{"compound": "Ti3Hg3O", "space_group": "Fd-3m", "method": "r2SCAN+rVV10", "crystallographic density D_x [g/cm3]": 10.91, "E_compound − E_competing phases [meV/atom]": 231, "atomisation energy per atom [eV atom⁻¹]": 3.52, "total DOS at the Fermi energy [per eV per atom]": 0.63}
{"compound": "Ba6Mg7", "space_group": "R-3m", "method": "r2SCAN", "crystallographic density D_x [g/cm3]": 3.26, "E_compound − E_competing phases [meV/atom]": 57, "atomisation energy per atom [eV atom⁻¹]": 1.88, "total DOS at the Fermi energy [per eV per atom]": 1.10}
{"compound": "Zr3Ni4Si4", "space_group": "Immm", "method": "r2SCAN", "crystallographic density D_x [g/cm3]": 6.62, "E_compound − E_competing phases [meV/atom]": -19, "atomisation energy per atom [eV atom⁻¹]": 5.85, "total DOS at the Fermi energy [per eV per atom]": 0.20}
{"compound": "orthorhombic Al2Mo3O12", "method": "r2SCAN", "crystallographic density D_x [g/cm3]": 3.42, "E_compound − E_competing phases [meV/atom]": -28, "atomisation energy per atom [eV atom⁻¹]": 5.88}